First-principles data

Na2Ni2ZrS4 (P-1, No. 2) by r2SCAN -> avg. Bader charge (Na) 0.87 e, avg. Bader charge (Ni) 0.42 e, avg. Bader charge (Zr) 2.10 e, avg. Bader charge (S) -1.17 e
Cs2IrO2F4 (C2/m, No. 12) by r2SCAN -> avg. Bader charge (Cs) 0.93 e, avg. Bader charge (Ir) 2.41 e, avg. Bader charge (O) -0.80 e, avg. Bader charge (F) -0.67 e
Ca4Au2N (I4/mmm, No. 139) by r2SCAN -> avg. Bader charge (Ca) 1.38 e, avg. Bader charge (Au) -1.76 e, avg. Bader charge (N) -2.00 e
Pt3Rh2Se10 (P-3m1, No. 164) by r²SCAN+rVV10 -> avg. Bader charge (Pt) 0.15 e, avg. Bader charge (Rh) 0.31 e, avg. Bader charge (Se) -0.11 e
Ru2HfSb (P4/mmm, No. 123) by r2SCAN -> avg. Bader charge (Ru) -0.87 e, avg. Bader charge (Hf) 1.67 e, avg. Bader charge (Sb) 0.06 e
CsBiSnCl6 (P312, No. 149) by r²SCAN+rVV10 -> avg. Bader charge (Cs) 0.90 e, avg. Bader charge (Bi) 1.77 e, avg. Bader charge (Sn) 1.35 e, avg. Bader charge (Cl) -0.67 e
MgRhIn (P4_2/mmc, No. 131) by r2SCAN -> avg. Bader charge (Mg) 1.54 e, avg. Bader charge (Rh) -1.59 e, avg. Bader charge (In) 0.05 e
Ba4Pt2Br (R-3m, No. 166) by r²SCAN+rVV10 -> avg. Bader charge (Ba) 1.06 e, avg. Bader charge (Pt) -1.70 e, avg. Bader charge (Br) -0.86 e